{"formula": "hexagonal lanthanum sesquioxide", "sg": "No. 164", "case": "v_O–Hf_La center, q = +1, O site (6 × La, 2.73 Å)", "xc": "DFT (r2SCAN)", "remark": "such values missed their lab check, which had only other elements", "initial-state shift in La 3d core-electron binding energy (ΔCEBE) from its perfect-crystal value, for a single atom 4.9 Å from the defect center [eV]": 0.28, "initial-state shift in La 3d core-electron binding energy (ΔCEBE) from its perfect-crystal value, for a single atom 5.0 Å from the defect center [eV]": 0.19}